| Compound | Space group | Case | Theory | Result |
|---|---|---|---|---|
| FrRb₂F₃ | Immm | - | HSE | calculated band gap 6.69 eV |
| Rb2SiTe2S | P-1 | - | r2SCAN+rVV10 | band centre from the valence band top (filled shells, Te 5p) -1.05 eV; electrons per atom (filled shells, S 3p) 4.7; band centre from the valence band top (filled shells, S 3p) -3.29 eV |
| SrPdP₂ | Cmcm | - | r²SCAN | formation energy -0.87 eV/atom |
| Ag₃In₂Ga | Cmcm | - | r²SCAN | volume 20.4 Å³/atom |
| CuC₁₀N₂H₈Cl₄ | P1̄ | - | r2SCAN+rVV10 | bulk modulus 13 GPa |
| Sc₅CoZn₄ | P4/mmm | - | r²SCAN | resistivity times mean free path along worst axis 18.0 ×10⁻¹⁶ Ω m²; spin polarisation of current 21 % |
| LiAl(SO₄)₂ | C2/m | - | HSE | calculated least direct gap 8.19 eV; calculated band gap with spin-orbit coupling 7.92 eV |
| Mn5Al | Cmmm | - | r²SCAN | site moments (Al) -0.07 μB |
| LaAg₅Al₂ | Immm | - | r²SCAN | field gradient Vzz (La) -9.52 ×10²¹ V/m²; field gradient's asymmetry (La) 0.27; quadrupole coupling size (La) 47.4 MHz; highest NQR line (La) 10.1 MHz; field gradient Vzz (Al) -1.53 ×10²¹ V/m²; field gradient's asymmetry (Al) 0.76 |
| Sr₂RhPtZn | Imm2 | - | r²SCAN | permittivity at 633 nm (ε1) -0.55; permittivity at 633 nm (ε2) 12 |
| La2Mg3Ag2 | C2/m | - | r²SCAN | bulk modulus 48 GPa |
| V₄GaSn | P4/mmm | - | r²SCAN | bulk modulus 118 GPa |
| Ta2Ru5CuB2 | P4/mbm | - | r²SCAN | mean Bader basin volume (Ta) 12.7 Å³; mean Bader basin volume (Ru) 15.1 Å³; mean Bader basin volume (Cu) 10.9 Å³; mean Bader basin volume (B) 7.1 Å³ |
| AgNi2F6 | P42/mnm | - | r2SCAN+U | formation energy -1.94 eV/atom |
| Au₃ZnGa₂ | Pmmn | - | r²SCAN | absorption of a small sphere in water (400 to 700 nm) 9.9 μm²/μm³; absorption of a small sphere in water (700 to 1350 nm) 3.1 μm²/μm³ |
| Ca3EuZr4O12 | Pm | - | r²SCAN | site moments (Eu) 6.63 μB |
| Y₂HgOsO₈ | Cmmm | - | r²SCAN | distance to the next valence band 0.49 eV |
| Sc₆VO₁₂ | R3̄ | - | r²SCAN | density 4.06 g/cm³ |
| Mg₅Pd₃Ag | P6₃/mcm | - | r²SCAN | colour CIELAB (L*) 89; colour CIELAB (a*) 2; colour CIELAB (b*) 16; colour CIELAB (C*) 16 |
| Ca₃AgGa₃Sn₂ | P6̄2m | 119Sn Mössbauer spectroscopy | r²SCAN | isomer shift against CaSnO3 or SnO2 (Sn) 2.03 mm/s; quadrupole splitting (Sn) 1.99 mm/s; field gradient Vzz (Sn) -24.0 ×10²¹ V/m²; field gradient's asymmetry (Sn) 0.00 |
| LaCu₄Ga | F4̄3m | - | r²SCAN | gap slope with pressure -12.6 meV/GPa; calculated gap slope with log volume 1.31 eV; calculated least direct gap slope with log volume -0.87 eV; hydrostatic bulk modulus 104 GPa |
| Sc₃ZnAl₃ | Imm2 | - | r²SCAN | formation energy -0.45 eV/atom |
| K₂PbCeS₄ | P2/m | - | r2SCAN+rVV10 | calculated least direct gap with spin-orbit coupling 0.57 eV |
| EuIn₂ | P6₃/mmc | - | r²SCAN | mean Bader basin volume (Eu) 22.4 Å³; mean Bader basin volume (In) 31.0 Å³ |